Calculations on calcium-ferrite-type CaCo2O4 with r2SCAN, at 300 K with vibrations yield a volume at 300 K with vibrations by r2SCAN of 9.41 Å³ per atom.
With phonons alone in r2SCAN, at 300 K, we obtain for MgIn5S8 (space group F-43m) a mean free path of electrons at 300 K in r2SCAN, with any correction for spin-orbit coupling of 4.2 nm and a phonon-limited resistivity at 300 K in r2SCAN, with any correction for spin-orbit coupling of 97.12 μΩ cm.
Calculations on Ag3ZnF6 (silver zinc fluoride) (space group P21/c) with r2SCAN yield a formation energy of -1.64 eV per atom.
With HSE06, we obtain for Li2CdTiO4 (lithium cadmium titanium oxide) (space group I-42m) a volume of 12.0 Å³ per atom.
With phonons alone in r2SCAN, at 300 K, we obtain for RbIn2As2 (rubidium indium arsenide) (space group C2/m) a mean free path of electrons at 300 K in r2SCAN, with any correction for spin-orbit coupling of 7.0 nm and a phonon-limited resistivity at 300 K of 64.01 μΩ cm.
With HSE06, we obtain for Ca2Hf3O8 (calcium hafnium oxide) (space group C2/m) a calculated least direct gap of 5.96 eV.
With r2SCAN+rVV10, we obtain for the (0001) surface plane of NaPb3O6 (sodium lead oxide) (space group R3) a surface energy of 0.39 J/m².
With r2SCAN+U, we obtain for MgTi2O4 (magnesium titanium oxide) (space group I41/a) a shear modulus of 66 GPa and a Young's modulus of 174 GPa.
Calculations on Ti4GeN2 (space group Cmcm) with r2SCAN yield a density of 5.63 g/cm³, an energy above competing phases of 46 meV/atom, a cohesive energy of 6.01 eV/atom and a states at Fermi level of 0.46 per eV per atom.
With Boltzmann equation in r2SCAN+rVV10, we obtain for Ba2Mg2Sb3 (barium magnesium antimonide) (space group C2/m) a share of the lattice thermal conductivity that is tunnelling between modes at 300 K by the Boltzmann equation in r2SCAN of 5.08 %, a ratio of the lattice thermal conductivity in r2SCAN with dispersion forces at 300 K in the best direction to that in the worst of 1.45, a lattice thermal conductivity in r2SCAN with dispersion forces at 300 K in the worst direction of 2.00 W/(m K), a mean width of the phonons, as a share of their frequency, in r2SCAN with dispersion forces at 300 K of 1.2 % and a mean lattice thermal conductivity at 300 K by the Boltzmann equation in r2SCAN of 2.40 W/(m K).
With AMSET without the carriers' screening of phonons (r2SCAN's bands fitted to HSE06's, with spin-orbit coupling), we obtain for CaMg5Sb4 (space group P-3m1) a mobility of holes at 900 K by AMSET of 18 cm²/(V s), a peak power factor with holes at 900 K by AMSET of 6.5 μW/(cm K²), a Seebeck coefficient with 10¹⁹ holes per cm³ at 900 K by AMSET of 322 μV/K, a peak figure of merit with holes at 900 K for an assumed lattice of 0.42, a mobility of holes at 900 K by AMSET along the second-best axis of 10 cm²/(V s) and a rate at which polar phonons scatter holes in the pure crystal at 900 K of 214.8 per ps.
Calculations on CsCuCdS2 (cesium copper cadmium sulfide) (space group I-4m2) with HSE06 yield a volume of 25.3 Å³ per atom.
Calculations on Mg3In2Se6 (magnesium indium selenide) (space group R3) with derived from AMSET without the carriers' screening of phonons (r2SCAN's bands fitted to HSE06's, with spin-orbit coupling), and from the phonons' Boltzmann equation (r2SCAN+rVV10) yield a peak figure of merit with electrons at 600 K for the lattice scaled from 300 K of 0.104.
Calculations on ZnCoF6 (space group R-3) with Boltzmann equation in r2SCAN+U yield a share of the lattice thermal conductivity that is tunnelling between modes at 300 K by the Boltzmann equation in r2SCAN+U of 5.43 % and a mean width of the phonons, as a share of their frequency, at 300 K by the Boltzmann equation in r2SCAN+U of 3.04 %.
With HSE06, we obtain for corundum-type Mg4Nb2O9 a calculated least direct gap of 5.38 eV, a calculated band gap with spin-orbit coupling of 5.36 eV, a density of 4.41 g/cm³ and an energy above competing phases of -21 meV/atom.
Calculations on Fe3Co7 intermetallic (space group P4/mmm) with r2SCAN yield a density of 8.60 g/cm³, an energy above competing phases of 0 meV/atom, a cohesive energy of 4.82 eV/atom and a states at Fermi level of 0.53 per eV per atom.